DFT results

clean (0001) facet of Ru, (1-ethyl-1,4-cyclohexadiene)(ethylbenzene)ruthenium adsorbed on a full inhibitor layer of acetylacetone (enol) (bound by Hacac → C5H7O2* + ½ H2; 2.5 per nm²), less one molecule per cell,, 1.57 nm² surface unit cell by r²SCAN+rVV10 (remark: not checked against measurements) => molecular adsorption energy, E(surface + molecule) − E(surface) − E(molecule) -1.29 eV
InGaZnO4 (indium gallium zinc oxide) (P2/m), nitrogen at an interstitial site (N_i), cation-ordered structure, lowest-energy configuration for each charge state by hybrid DFT (HSE06) (remark: not checked against measurements) => charge-state +2 relaxation volume, Fermi level pinned to the valence band edge 18.1 Å3, defect relaxation volume in charge state +2 at EF = E_CBM 25.5 Å3